Simulation summary

Q: What does rSCAN give for LaNi2As2 (space group P4/nmm)?
A: The DOS near E_F (about ±0.4 eV) is 0.461 states/eV per atom.